At the one-shot HSE06 on r²SCAN+rVV10 orbitals and geometries level, an m-HfO₂ (1̄11) slab in vacuum (P21/c, 5 cation layers) (with 5 H2O taken up on each face per 44 Å² cell) (remark: not checked against measurements) shows a relative energy ΔE taking the bulk m-phase (P21/c) and isolated H₂O at 0 K as zero of -137.1 meV per cation. According to r²SCAN on r²SCAN+rVV10 geometries, a free-standing (110) film of 4 cation layers cut from tetragonal (P42/nmc) Hf0.5Zr0.5O2 (indexed on a 3.6 × 3.6 × 5.2 Å cell, Hf and Zr in alternate planes, with 2 H2O taken up on each face per 26 Å² cell) (remark: not checked against measurements) has a relative energy ΔE taking the bulk m-phase (P21/c) and isolated H₂O at 0 K as zero of 4.2 meV per cation and a bulk energy difference ΔE, parent phase minus monoclinic (P21/c) phase of 114.1 meV per cation. At the PBEsol on r²SCAN+rVV10 geometries level, a free-standing (011) slab of antipolar orthorhombic (Pbca) ZrO₂ with 8 cation layers (indexed on a 10.1 × 5.3 × 5.1 Å cell, with 6 H2O taken up on each face per 74 Å² cell) (remark: not checked against measurements) shows a relative energy ΔE taking the bulk m-phase (P21/c) and isolated H₂O at 0 K as zero of -23.5 meV per cation and a bulk energy difference ΔE, parent phase minus monoclinic (P21/c) phase of 41.0 meV per cation.